Computed values

At the rev-vdW-DF2 level, adsorbed PH3 on clean TaC(100) (adsorbed without dissociation, 0.78/nm²) shows a shortest bond from adsorbate P to surface Ta of 2.62 Å.